Simulation summary

RbAu(SeO4)2 (C2/m) was studied in r2SCAN, where its shear modulus μ equals 15.2 GPa, its E equals 38.1 GPa, its Poisson's ratio σ equals 0.25, its density equals 4.97 g/cc, its bulk modulus equals 20.2 GPa and its elastic anisotropy index Aᵁ equals 2.6.
tetragonal NbV4W5 (No. 123) was studied in r2SCAN, where its reflectance at 450 nm equals 55 %, its reflectance at 550 nm equals 56 %, its reflectance at 633 nm equals 58 % and its reflectance at 650 nm equals 58 %.